Calculated properties

C3O2 (Cmc21) was studied in r2SCAN+rVV10, where its net magnetic moment equals 0.0 μB per atom.